Calculated properties

formula	symmetry	case	method	remark	result
CuC2N2S2	P-1	-	HSE	not the ground state	net magnetic moment μ 0.14 μB/atom
SnAl3	I4/mmm	(100)-oriented surface, film 8.5 angstroms in thickness	r²SCAN	-	workfunction 4.35 eV
C54 TiSi2	Fddd	neutral B_i, 36-atom supercell, Si-rich conditions	GGA-PBE	doubtful: it includes the strain energy of another functional's geometry	E_form 0.88 eV
NaCuSe	P4/nmm	(100) surface, 10.1 Å film	GGA-PBE	-	conduction band minimum below the vacuum level 3.41 eV
Mg2SSe	P3m1	(11-20)-oriented surface, film 10.4 angstroms in thickness	r²SCAN+D3(BJ)	-	ionization energy 6.61 eV
TiTaAl4	Amm2	(010) surface, 5.8 Å film	LDA	-	mean nearest-neighbour distance 2.712 Å; distance between the top and bottom atomic planes of the slab 4.098 Å; minimum nearest-neighbour distance 2.648 Å
Ge3Si	C2/m	(110)-oriented surface, H-capped slab of thickness 11.4 Å	GGA-PBEsol	-	E_surf with the bulk solid and H2 molecules as reference states 0.359 J m-2
GeSi2C2Sn	I-4m2	neutral C_i, 54-atom simulation cell	r²SCAN	-	DOS near E_F (about ±0.4 eV) 0.103 states/eV per atom